DFT results

* bare (10-10)-oriented AlN surface, ordered monolayer of the phosphonic acid C6H2F5O3P (R-PO(OH)2 → RPO3H* + H*, R = pentafluorophenyl, H* on a surface anion), coverage 3.24 molecules nm⁻², 2 per surface cell: BEEF-vdW on rev-vdW-DF2 geometries (remark: not checked against measurements; protons moved, so the layer isn't quite the equation's product) reaction energy per molecule relative to the uncoated surface and gas-phase molecules (negative = favorable) -6.70 eV
* pristine Ag(111), ordered monolayer of the carboxylic acid C3H6O2 (R-COOH → RCOO* + ½ H2, R = ethyl), coverage 4.63 molecules nm⁻², 1 per surface cell: r2SCAN+rVV10 on rev-vdW-DF2 geometries (remark: not checked against measurements) reaction energy per molecule relative to the uncoated surface and gas-phase molecules (negative = favorable) -0.57 eV, bare-surface work function Φ0 4.53 eV
* rutile GeO2, clean (110) surface, ordered monolayer of the sulfonic acid C6H6O3S (R-SO3H → RSO3* + H*, R = phenyl, H* on a surface anion), coverage 2.8 molecules nm⁻², 1 per surface cell: BEEF-vdW on rev-vdW-DF2 geometries (remark: not checked against measurements; sensitive to the slab's thickness) reaction energy per molecule relative to the uncoated surface and gas-phase molecules (negative = favorable) -2.00 eV
* pristine Re(0001), ordered monolayer of the thiol C4H10S (R-SH → RS* + ½ H2, R = butyl), coverage 5.08 molecules nm⁻², 1 per surface cell: r2SCAN+rVV10 on rev-vdW-DF2 geometries (remark: not checked against measurements) reaction energy per molecule relative to the uncoated surface and gas-phase molecules (negative = favorable) -2.34 eV, bare-surface work function Φ0 5.16 eV
* bare rutile SnO2(110), ordered monolayer of the phosphonic acid C8H19O3P (R-PO(OH)2 → RPO3H* + H*, R = octyl, H* on a surface anion), 3.11 molecules per nm², 2 per cell: optB88-vdW on rev-vdW-DF2 geometries (remark: not checked against measurements; sensitive to the slab's thickness; a proton has passed between the heads, so the equation gives their average form) reaction energy per molecule relative to the uncoated surface and gas-phase molecules (negative = favorable) -4.23 eV
* bare β-Ga2O3(010), ordered monolayer of the sulfonic acid C6H6O3S (R-SO3H → RSO3* + H*, R = phenyl, H* on a surface anion), coverage 1.46 molecules nm⁻², 1 per surface cell: r2SCAN+rVV10 on rev-vdW-DF2 geometries (remark: not checked against measurements; the uncoated surface has a lower, rebuilt form) reaction energy per molecule relative to the uncoated surface and gas-phase molecules (negative = favorable) -4.14 eV
* HfO2(001) (monoclinic, clean surface), ordered monolayer of the sulfonic acid C10H5F17O3S (R-SO3H → RSO3* + H*, R = 1H,1H,2H,2H-perfluorodecyl, H* on a surface anion), coverage 3.79 molecules nm⁻², 1 per surface cell: optB88-vdW on rev-vdW-DF2 geometries (remark: not checked against measurements; the surface may rebuild to a lower form) reaction energy per molecule relative to the uncoated surface and gas-phase molecules (negative = favorable) -4.23 eV
* bare WC(0001), ending in W, ordered monolayer of the carboxylic acid C11H5F17O2 (R-COOH → RCOO* + ½ H2, R = 1H,1H,2H,2H-perfluorodecyl), coverage 2.73 molecules nm⁻², 1 per surface cell: optB88-vdW on rev-vdW-DF2 geometries (remark: not checked against measurements; a carboxylate has bent over, and binds through its carbon too) reaction energy per molecule relative to the uncoated surface and gas-phase molecules (negative = favorable) -2.98 eV
* bare Al(111), ordered monolayer of the alcohol C4H10O (R-OH → RO* + ½ H2, R = butyl), 3.63 molecules per nm², 1 per cell: r2SCAN+rVV10 on rev-vdW-DF2 geometries (remark: not checked against measurements; a thicker slab binds a little more weakly) reaction energy per molecule relative to the uncoated surface and gas-phase molecules (negative = favorable) -1.38 eV
* bare (100)-oriented ZrN surface, ordered monolayer of the phosphonic acid C8H19O3P (R-PO(OH)2 → RPO3H* + ½ H2, R = octyl), coverage 4.77 molecules nm⁻², 1 per surface cell: BEEF-vdW on rev-vdW-DF2 geometries (remark: not checked against measurements) reaction energy per molecule relative to the uncoated surface and gas-phase molecules (negative = favorable) -4.03 eV, bare-surface work function Φ0 2.72 eV
* bare CoSi2(111), ending in a Si-Co-Si trilayer, ordered monolayer of the carboxylic acid C19H38O2 (R-COOH → RCOO* + ½ H2, R = octadecyl), coverage 3.28 molecules nm⁻², 2 per surface cell: BEEF-vdW on rev-vdW-DF2 geometries (remark: not checked against measurements) reaction energy per molecule relative to the uncoated surface and gas-phase molecules (negative = favorable) -1.95 eV, bare-surface work function Φ0 5.37 eV
* pristine Rh(111), ordered monolayer of the phosphonic acid C8H19O3P (R-PO(OH)2 → RPO3H* + ½ H2, R = octyl), coverage 4.02 molecules nm⁻², 1 per surface cell: BEEF-vdW on rev-vdW-DF2 geometries (remark: not checked against measurements) reaction energy per molecule relative to the uncoated surface and gas-phase molecules (negative = favorable) -1.40 eV, bare-surface work function Φ0 5.37 eV